[LAK on r2SCAN geometries] a-InGaZnO₄ (cooling rate 270 K/ps), Zn atom (bonded to 4 O at 1.91 to 2.12 Å), quenched, defect-free, sample ID 1 (remark: such values missed their lab check; a learned potential made the glass): QCC C_Q for Zn-67 = -20.3 MHz